Calculations on CH₃OH* → CH₃* + OH* on PF₃-precovered Ru(0001) (2.9 PF₃/nm²) (surface cell area 1.02 nm²) with harmonic transition-state theory on optB88-vdW//rev-vdW-DF2 (remark: the same calculation in rev-vdW-DF2 missed its lab check on clean surfaces' barriers; the program warned about an electronic state) yield a decadic logarithm of the forward rate coefficient in s⁻¹ at 200 °C of -3.0, a decadic logarithm of the forward rate coefficient in s⁻¹ at 300 °C of -0.1, a decadic logarithm of the forward rate coefficient in s⁻¹ at 400 °C of 2.0, a log10 of the backward rate constant in site⁻¹ s⁻¹ at 300 °C and unit coverages of -6.5 and a log10(sr) at 300 °C, with sr the reactive sticking coefficient without blocking by the layer of -8.1. Calculations on the reaction MoH2(NH3)Cp2* → MoH2Cp2* + NH3* on Mo/N-terminated β-Mo2N(001) with harmonic transition-state theory on RPBE//rev-vdW-DF2 (remark: an adsorbate's ring lies on the surface, and has nearly left its metal; the barrier may be far too high, as the path may not begin at the reactant's lowest pose) yield a decadic logarithm of the forward rate coefficient in s⁻¹ at 200 °C of 5.4, a decadic logarithm of the forward rate coefficient in s⁻¹ at 300 °C of 6.8 and a decadic logarithm of the forward rate coefficient in s⁻¹ at 400 °C of 7.8. With PBEsol on r2SCAN+rVV10 geometries, we obtain for a free-standing wurtzite (P6_3mc) GaN(0001) slab with 7 cation layers (2×2 periodicity with 3 × (OH⁻ on the positive-polarization face + H⁺ on the negative-polarization face), Y_Ga doping of 1 per 35 Å² cell in the outermost cation layer at the positive-polarization face) (remark: not checked against measurements; sensitive to the arrangement of H) a doping-induced change in the vacuum level difference (positive polar surface minus negative polar surface) of 0.01 eV. Calculations on the initially bare amorphous Al₂O₃ surface after substitution of 2 Br for each of 5.4 O atoms per nm² (1.11 nm² surface cell) with r2SCAN+rVV10 (remark: a rebuilt layer, which a real surface needn't reach; one patch of a glass that a learned potential made; the slab may be too thin) yield a change in vacuum level on surface modification, aligned to the potential in the slab interior of 1.39 eV. With PBEsol on HSE06 geometries, we obtain for Nb on Hf's site next to interstitial O in monoclinic HfO2 in P21/c (charge -2, spin 1/2, about C1 symmetry, nucleus: O with 2 Hf at 2.02 to 2.10 Å and 1 Nb at 2.05 Å, 2.05 Å from the atom with the most spin) an isotropic ¹⁷O hyperfine constant A_iso of 4.03 MHz, an A_dip(¹⁷O) (A∥ = A_iso + 2A_dip) of -4.02 MHz, a ¹⁷O quadrupole coupling constant of -1.60 MHz and a Voronoi atomic spin population ρ of 0.041 electrons. With HSE, we obtain for the Si-Si pair (Si_N–Si_N) in β-trisilicon tetranitride (charge -1, spin 1/2, on the N site with 3 Si at a mean 1.73 Å and the N site with 3 Si at a mean 1.73 Å, about C1 symmetry, nucleus: Si with 4 N at 1.73 to 1.74 Å, 5.29 Å from the atom with the most spin) (remark: this charge is never the stable one) a Voronoi atomic spin population ρ of 0.011 electrons, a PAW-sphere s spin population of the atom of 0.003 electrons, a l = 1 component of the spin population in the atom's PAW sphere of 0.004 electrons and an integrated d spin density inside the atomic PAW sphere of 0.001 electrons. With B2GP-PLYP-D3(BJ)//ωB97X-D3(BJ), we obtain for the gas-phase dissociation Ge(NH2)(dmamp) → Ge(dmamp) + NH2 (dmamp: 1-dimethylamino-2-methyl-2-propoxo) (remark: not checked against measurements) a BDE at 0 K of 3.48 eV. With r²SCAN, we obtain for an O vacancy with one H 2.6 Å away (charge 0; as H on metal; the missing O was bonded to 1 Ga and 3 Zn; the metals nearest to the vacant site are Ga at 2.0 Å, Zn at 2.3 Å, Zn at 2.6 Å, Zn at 2.8 Å and Zn at 3.3 Å) in underdense amorphous InGaZnO₄ of density 5.53 g/cm³ (remark: not checked against measurements; a learned potential made the glass; the structure isn't a minimum in HSE06; it may ionize in a larger cell; this form is never the stable one in HSE06) a second-moment width √M2 of the full In, Ga and H ESR hyperfine envelope of 66.3 mT, a standard deviation of the full EPR spectrum due to In, Ga and H hyperfine splittings excluding the largest-contributing nucleus of 35.8 mT and a spin-density participation ratio normalised to a cell of about 170 atoms of 0.069. With r²SCAN, we obtain for Mo interstitial in a-Ga₂O₃ (cell average, taking the minimum-energy configuration from each cell) (remark: not checked against measurements; a learned potential made the glass; charge or spin leaves the guest in some cells) a (5+/4+) CTL above the VBM of 1.11 eV and a (4+/3+) CTL above the VBM of 1.48 eV. With r²SCAN, we obtain for As on Ga's site with added H near the interface of Al2O3 on cation-terminated In0.5Ga0.5As(001) (9.3 Å into the In0.5Ga0.5As from interface 2, the lower cation-terminated (001) face of In0.5Ga0.5As against Al2O3) (remark: one site in one model; the passivant doesn't stay bonded at the defect; not checked against measurements) a H dissociation energy to an interstitial site 7.3 Å into In₀.₅Ga₀.₅As, EF at EV of In₀.₅Ga₀.₅As (positive if bound) of 0.63 eV, an Eb (positive = bound) vs. H_i at 7.3 Å depth in In₀.₅Ga₀.₅As, EF = (EV + EC)/2 of In₀.₅Ga₀.₅As of 0.73 eV and a hydrogen binding energy (> 0 if bound) relative to the interstitial 7.3 Å within In₀.₅Ga₀.₅As, EF at the CBM of In₀.₅Ga₀.₅As of 0.82 eV. Calculations on the reaction Ga(NMe2)2* + F* + Ga(NMe2)3(g) → Ga(NMe2)3* + GaF(NMe2)2(g) at a top Ga atom (originally bonded to 3 N and 3 F) on GaN(0001) with 3 F per 4 outermost Ga atoms (1.40 nm² surface cell) with r2SCAN+rVV10 (remark: not checked against measurements; a state may be metastable; includes a rearrangement of the surface; the polar slab has an unscreened field) yield a reaction energy for uptake of the ligand of 1.11 eV. Calculations on a surface In atom (bonded to 3 P, and to N of the adsorbate; 0.3 Å below the adsorbate-free surface's top heavy atom) beside intact adsorbed SiMe2(NMe2)2 on pristine InP(110) (surface coverage 0.68 nm⁻²) with HSE06 ΔSCF on r2SCAN+rVV10 geometries (remark: its lab check passed, but had no case like this) yield an In 3d5/2 CLS relative to the substrate component of 0.06 eV. With LAK on r2SCAN geometries, we obtain for a Ga atom (bonded to 4 O; 3.24 Å from the defect) at an O vacancy with two H 4.0 and 5.8 Å away (charge +2; as one H on metal and a hydroxyl; the missing O was bonded to 3 Ga; the metals nearest to the vacant site are Ga at 2.1 Å, Ga at 2.2 Å, Ga at 2.6 Å, Ga at 2.8 Å and Ga at 3.0 Å) in a-InGaO (In:Ga = 1:5) (remark: such values missed their lab check; a learned potential made the glass; includes a lasting rearrangement of the glass) a gallium-71 quadrupolar coupling C_Q of -13.4 MHz. With LAK on r2SCAN geometries, we obtain for a Zn atom (bonded to 4 O; 2.82 Å from the defect) at an O vacancy (charge 0; the missing O was bonded to 1 In and 2 Zn; nearest metals Zn at 1.6 Å, Zn at 1.6 Å, In at 2.1 Å, Zn at 2.8 Å and In at 3.0 Å) in non-crystalline In–Ga–Zn oxide with [In]:[Ga]:[Zn] = 1:1:2 (remark: such values missed their lab check; a learned potential made the glass) a ⁶⁷Zn quadrupolar coupling constant C_Q of 16.7 MHz. Calculations on the reaction N(CH3)3* → CH3N(CH2)CH3* + H* on Al/Cu-terminated θ-CuAl2(101) with harmonic transition-state theory on RPBE//rev-vdW-DF2 yield a decadic logarithm of the forward rate coefficient in s⁻¹ at 200 °C of -4.2, a decadic logarithm of the forward rate coefficient in s⁻¹ at 300 °C of -1.2, a decadic logarithm of the forward rate coefficient in s⁻¹ at 400 °C of 0.8, a log10 of the backward rate constant in site⁻¹ s⁻¹ at 300 °C and unit coverages of 2.9 and a log10 of the probability of reaction per surface impingement from the gas at 300 °C of -16.5. Calculations on the Si3≡Si• center with its central Si replaced by N near the interface between SiO₂ and Si(001) (z = 0.8 Å into Si, with z = 0 at interface 2) with HSE (remark: one site in one model) yield a net spin moment of the cell at charge -1 of 1 μ_B, a N–Si bond length, the shortest bond of the N atom, in charge state -1 of 1.658 Å, an IAO charge on the nitrogen atom (q = -1) of -1.09 e and a max. Hirshfeld spin per atom (Si, q = -1) of 0.54 μ_B. Calculations on a Ti atom occupying a Hf lattice site (Ti_Hf) in hafnon (hafnium(IV) silicate) (M_tot = 1 μ_B at q = -1, M_tot = 2 μ_B at q = -2) with DD-r2SCAN (remark: such values missed their lab check) yield a photon energy of vertical emission on electron capture at charge -1, if radiative of 0.40 eV, a vertical electron photoionization energy of the defect in charge state -2 of 2.86 eV, a vertical emission energy for recombination of a valence band hole with the defect in charge state -2 of 5.72 eV and a vertical valence-band-to-defect transition energy, initial charge -1 of 8.18 eV. Calculations on the aqueous conversion of [TaO(C3H2O4)(OH)3]²⁻ (distorted octahedral, singlet, ligand bound by 2 carboxyl O) to [Ta(C3H2O4)(OH)5]²⁻ (octahedral, singlet, ligand bound by 1 carboxyl O) (balanced by liquid water; ligand, in any protonation state: malonate) with ωB97M-V/SMD//B3LYP-D4 with no outer waters (remark: not checked against measurements) yield a change in standard Gibbs free energy at 25 °C of 29.0 kJ/mol. With PBEsol ΔSCF on r2SCAN+rVV10 geometries, we obtain for a Cl atom (bonded to Ge of the surface; one of 2 alike) of reacted GeCl4 (split into Cl2Ge (on Ge) and 2 × Cl (on Ge)) on bare Ge(100) slab with p(2×2) dimer buckling (surface coverage 0.78 nm⁻²) (remark: its lab check passed, but had no case like this; other products may be lower) a Cl 2p3/2 BE (vs. E_vac of the adsorbate-free surface, one-point calibration to experiment) of 202.87 eV. With RPBE//r2SCAN+rVV10, we obtain for the reconstructed C54 TiSi₂(001) slab with 11.5 Br per nm² adsorbed (1.57 nm² surface cell) (remark: a rebuilt layer, which a real surface needn't reach) a surface work function of 5.05 eV and a work function change relative to the unmodified surface of 0.76 eV. Calculations on the etch step (*O)3Si(NH2) + HCl(g) → (*O)3SiCl + NH3(g) (HCl replacing NH2) on α-cristobalite SiO₂ (101) slab, NH₂ coverage 4.9 nm⁻² (1.63 nm² surface cell) with r2SCAN+rVV10 (remark: the saddle covers only a later part of the step; the surface is metastable, as it has a lower form; so low a frequency is only rough) yield a lower limit for the imaginary reaction-coordinate frequency of the activated complex of 97 cm⁻¹. With DD-r2SCAN, we obtain for a C atom occupying an O lattice site (C_O) in ZnO (zinc monoxide) (M_tot = 2 μ_B at q = 0, M_tot = 1 μ_B at q = -1) (remark: such values missed their lab check) a vertical electron photoionization energy of the defect in charge state -1 of 1.43 eV and a vertical emission energy for recombination of a valence band hole with the defect in charge state -1 of 1.92 eV. Calculations on the protolytic ligand exchange Sc(N(CH₃)₂)3 + N₂H₄ → Sc(N(CH₃)₂)2(NH₂NH) + HN(CH₃)₂ in the gas phase with r2SCAN-D4//ωB97X-D3(BJ) (remark: the same calculation in ωB97M-V missed its lab check on activation energies; the saddle lies below the separated products) yield a ΔH‡(298 K) relative to separated reactants on the singlet surface of -87.1 kJ/mol. Calculations on Cu substituting for Si at the coincidence interface of Pnma NiSi(010) with Ta-terminated WC-type TaN(0001) (one solute atom per 1.42 nm², matched at 5:19 surface cells, rotated by 7.4°, TaN strained by 3.5% and -3%) with RPBE (remark: the same calculation in r2SCAN missed its lab check; an idealized interface, with no sites tried inside the TaN; the conductor would break within itself first) yield a free-surface minus interface segregation energy per solute atom (Rice-Wang, negative = embrittling), with the solute on the NiSi fracture surface of -0.41 eV.